{"formula": "(CH3)3SiN(CH3)2 adsorbed on bare Ni(111)", "case": "coverage 1.20 per nm², intact", "xc": "r2SCAN+rVV10", "Bader net charge on the adsorbed molecule or its fragments [e]": 0.01, "change in surface work function due to the adsorbate [eV]": -1.55, "absolute value of the Hirshfeld magnetic moment on the adsorbate [μ_B]": 0.03}
{"formula": "MgCp2 adsorbed on hydroxylated wurtzite ZnO(10-10), with 3.0 terminal OH, 3.0 bridging OH and 3.0 H2O per nm²", "case": "coverage 0.75 per nm², intact", "xc": "r2SCAN+rVV10", "remark": "partly dissociated, with a bond stretched by over 18%; the gap nearly closes, so it's sensitive to the cell and method; a bond of the surface opens", "Bader net charge on the adsorbed molecule or its fragments [e]": 0.15, "vacuum level shift ΔE_vac due to adsorption [eV]": 1.03}
{"formula": "MoO2Cl2(ads) on clean Ti(0001)", "case": "coverage 0.84 per nm², intact", "xc": "r2SCAN+rVV10", "remark": "partly dissociated, with a bond stretched by over 18%; the slab's magnetism is unchecked; the slab's magnetism is probably much exaggerated; some Bader basins are ill defined", "Bader net charge on the adsorbed molecule or its fragments [e]": -3.66}
{"formula": "AlH(acac) fragment on mixed-terminated (Al/Sc) Al3Sc(111)", "case": "acac: acetylacetonate", "xc": "rev-vdW-DF2", "net adsorbate charge (Bader partitioning of the electron density) [e]": -0.24, "ΔWF on adsorption, 1.16 nm² per adsorbate [eV]": -0.87, "highest harmonic vibrational frequency of the adsorbate [1/cm]": 3117}